crystal & symmetry & case & theory & result \\
\hline
diamond cubic Si & Fd-3m & Bi on Si's site next to interstitial Si, charge +1, Cs symmetry & HSE06 at r2SCAN's lattice & average Si–Si bond length over 3 bonds to the defect Si in a 64-site supercell with one k-point 2.460 Å \\
β-Si3N4 & P63/m & Si on N's site, charge -1, C1 but nearly Cs symmetry & PBEsol at r2SCAN's lattice & average Si–Si bond length over 3 bonds to the defect Si 2.175 Å \\